According to revPBE+D3(BJ), a 2D sheet of GaInS₂ (R3m) (2L) (remark: doubtful) has an ionization potential (IP) of 6.15 eV. According to revTPSS, zinc blende SiGe (110) (5.9-Å-thick slab passivated with hydrogen) has an ionization potential (IP) of 4.82 eV. At the PBEsol+D3 level, Cd₂SiO₄ (010) (Pbam) (4.9 Å slab) shows an ionization potential (IP) of 4.76 eV. At the DFT (LDA) level, CuPt-ordered AlGaAs₂ (112̄0) (8.1 Å slab) shows an ionization potential (IP) of 5.38 eV.